a-InGaZnO4 (cooling rate 270 K/ps), In atom (bonded to 6 O at 2.07 to 2.32 Å), no defects, quench #2 by DFT-r2SCAN (remark: such values missed their lab check, which had only other elements; a learned potential made the glass; the sign means little, as η is near 1) => ¹¹⁵In quadrupole coupling C_Q (eQV_zz/h) 276 MHz, quadrupolar asymmetry 0.95
amorphous indium gallium zinc oxide with an atomic ratio of In:Ga:Zn = 1:1:2, In atom (bonded to 5 O; 3.63 Å from the defect) at interstitial H (charge -1; as a hydroxyl; nearest metals Ga at 2.5 Å, Zn at 2.8 Å, In at 2.9 Å, Ga at 3.0 Å and Zn at 3.3 Å) by LAK on r²SCAN geometries (remark: such values missed their lab check, which had only other elements; a learned potential made the glass; metals trap two of the electrons, and in HSE06 such forms are almost never as stable as charge +1; includes a lasting rearrangement of the glass) => ¹¹⁵In quadrupole coupling C_Q (eQV_zz/h) 364 MHz
amorphous indium gallium zinc oxide with an atomic ratio of In:Ga:Zn = 2:3:1, In atom (bonded to 6 O; 3.88 Å from the defect) at an O vacancy (charge +2; the missing O was bonded to 2 Ga and 1 Zn; nearest metals Zn at 1.6 Å, Ga at 2.4 Å, Ga at 2.7 Å, Zn at 3.5 Å and Ga at 3.5 Å) by HSE06 on r²SCAN geometries (remark: such values missed their lab check, which had only other elements; a learned potential made the glass) => ¹¹⁵In quadrupole coupling C_Q (eQV_zz/h) -241 MHz
amorphous indium gallium zinc oxide with an atomic ratio of In:Ga:Zn = 2:1:2, In atom (bonded to 6 O at 2.09 to 2.40 Å), no defects, quench #3 by r²SCAN with semicore states (remark: such values missed their lab check, which had only other elements; a learned potential made the glass; the sign means little, as η is near 1) => ¹¹⁵In quadrupole coupling C_Q (eQV_zz/h) 179 MHz
amorphous In2O3, In atom (bonded to 5 O; 3.91 Å from the defect) at an O vacancy holding one H (charge +1; as H on metal; the missing O was bonded to 3 In; nearest metals In at 2.1 Å, In at 2.3 Å, In at 3.1 Å, In at 3.7 Å and In at 3.9 Å) by DFT-r2SCAN (remark: such values missed their lab check, which had only other elements; a learned potential made the glass; includes a lasting rearrangement of the glass) => ¹¹⁵In quadrupole coupling C_Q (eQV_zz/h) -222 MHz, quadrupolar asymmetry 0.60
amorphous indium gallium zinc oxide with an atomic ratio of In:Ga:Zn = 3:1:1, In atom (bonded to 5 O; 3.76 Å from the defect) at an O vacancy holding two H (charge 0; as two H on metals; the missing O was bonded to 3 In; nearest metals In at 2.0 Å, In at 2.2 Å, In at 2.5 Å, Zn at 2.6 Å and In at 3.6 Å) by DFT-r2SCAN (remark: such values missed their lab check, which had only other elements; a learned potential made the glass) => ¹¹⁵In quadrupole coupling C_Q (eQV_zz/h) 100 MHz, quadrupolar asymmetry 0.86
amorphous ternary oxide containing indium and zinc in a mole ratio of 2 to 1, In atom (bonded to 6 O at 2.11 to 2.37 Å), no defects, quench #1 by DFT-r2SCAN (remark: such values missed their lab check, which had only other elements; a learned potential made the glass) => ¹¹⁵In quadrupole coupling C_Q (eQV_zz/h) 178 MHz, quadrupolar asymmetry 0.79
amorphous indium gallium zinc oxide with an atomic ratio of In:Ga:Zn = 1:2:1, In atom (bonded to 5 O; 3.83 Å from the defect) at an O vacancy holding one H (charge +1; as H on metal; the missing O was bonded to 1 In and 2 Ga; nearest metals Ga at 1.8 Å, In at 1.9 Å, Ga at 2.2 Å, Ga at 3.6 Å and Ga at 3.7 Å) by DFT-r2SCAN (remark: such values missed their lab check, which had only other elements; a learned potential made the glass; includes a lasting rearrangement of the glass) => ¹¹⁵In quadrupole coupling C_Q (eQV_zz/h) -179 MHz, quadrupolar asymmetry 0.54